Within HSE, B incorporated on the C sublattice adjacent to Al incorporated on the Si sublattice in 3C-SiC in F-43m (3C polytype, charge -1, spin 1/2, about C3v symmetry, nucleus: C with 4 Si at 1.87 to 1.91 Å, 2.98 Å from the atom with the most spin, mean of 3 alike) is found to have a ¹³C Fermi contact term a of 18.3 MHz, a dipolar ¹³C hyperfine coupling constant T (A∥ = a_iso + 2T) of 4.70 MHz, a N↑ − N↓ in the atom's Voronoi cell of 0.044 electrons, a spin-up minus spin-down s occupation in the atom's PAW sphere of 0.003 electrons and a net p-electron spin within the atom's projector augmented-wave sphere of 0.025 electrons.
Within HSE, a Be substitutional adjacent to a Be substitutional in cubic diamond (C) (charge 0, spin 1, about C3v symmetry, nucleus: C with 3 C at 1.51 to 1.52 Å and 1 Be at 1.77 Å, with the most spin, mean of 3 alike) is found to have a ¹³C Fermi contact term a of 44.2 MHz, a dipolar ¹³C hyperfine coupling constant T (A∥ = a_iso + 2T) of 17.6 MHz, a N↑ − N↓ in the atom's Voronoi cell of 0.293 electrons, a spin-up minus spin-down s occupation in the atom's PAW sphere of 0.018 electrons and a net p-electron spin within the atom's projector augmented-wave sphere of 0.193 electrons.